Compound	System	Method	Remark	O 1s XPS binding energy shift (initial-state approximation) referenced to the mean of all O sites in the defect-free film [eV]	Initial-state chemical shift of the O 1s XPS binding energy from the same atom's defect-free value [eV]
melt-quenched amorphous InGaZnO4 (quench rate 3 K/ps)	O atom (bonded to 3 In and 1 Ga; 2.72 Å from the defect) at an O vacancy with one H 3.7 Å away (charge -1; as H on metal; the missing O was bonded to 1 In, 1 Ga and 2 Zn; the metals nearest to the vacant site are Ga at 1.2 Å, Ga at 1.7 Å, Ga at 2.8 Å, Zn at 3.0 Å and In at 3.3 Å)	r2SCAN	not checked against measurements; a learned potential made the glass; it may ionize in a larger cell; metals trap two of the electrons, and in HSE06 such forms are almost never as stable as charge +1; without the cell's charged background, about 0.2 eV higher per unit of positive charge; with the core hole its sign may differ	0.31	0.10